According to r2SCAN meta-GGA, Hf2ZrTiO8 (P-42m, #111) (remark: doubtful: it includes the strain energy of another functional's geometry) has an E_form of -3.71 eV atom⁻¹.
According to MACE-MPA-0 (machine-learned potential), Hf2PbC MAX phase has an E_form of -0.68 eV atom⁻¹.